Calculations on a surface Ta atom (bonded to H and 3 N, and to C of the adsorbate; level with the adsorbate-free surface's top heavy atom) beside reacted SiMe3(NMe2) (split into C4H12NSi (on Ta), CH2 (on Ta) and H (on Ta)) on bare θ-TaN(0001), ending in Ta (surface coverage 1.12 nm⁻²) with r²SCAN ΔSCF on r²SCAN+rVV10 geometries (remark: its lab check passed, but had no case like this; the surface is metastable, as it has a lower form; its calibration, in a metal, may not carry over; other products may be lower) yield a Ta 4f7/2 binding energy (referenced to the Fermi level, calibrated to one measured line) of 22.82 eV.
With harmonic transition-state theory on RPBE//rev-vdW-DF2, we obtain for the reaction Al(hfac)(CH3)* → Al(hfac)* + CH3* on Rh(100) (hfac: hexafluoroacetylacetonate) a log10 kf(200 °C) in s⁻¹ of 3.1, a log10 kf(300 °C) in s⁻¹ of 4.6, a log10 kf(400 °C) in s⁻¹ of 5.7 and a log10 kb (s⁻¹ per site, unit coverages) at 300 °C of 11.1.
Calculations on a substitutional Tc impurity at the Ge site (TcGe) in rutile GeO₂ (No. 136) (global-minimum configuration found for each charge state) with DFT-HSE06 (remark: the supercell may bias an open shell's anisotropy; not checked against measurements) yield a dE_f/dε for biaxial strain in the (001) plane, tension positive, q = 0 of -71 meV/% and a dE_f/dε (uniaxial stress ∥ [100], tensile ε > 0, q = 0) of -20 meV/%.
Calculations on the band of the umbrella of CH3 bonded to C (mixed with the wag of CH2 bonded to C and N; 2 modes per cell) at the reacting site before the step O-H* + O-SiH2(NEt2)* → (O)2SiH2* + HNEt2 (earlier: SiH2(NEt2)2 binds at O-H and loses NEt2 as HNEt2) on amorphous InGaZnO₄ slab bearing 6.9 OH per square nanometer of surface (simulation cell of 1.2 nm²) with DFT-PBEsol (remark: not checked against measurements; one small patch, and a learned potential made the glass; rough, from few k-points) yield an IIR per cell (in-plane, x + y) of 23 km/mol.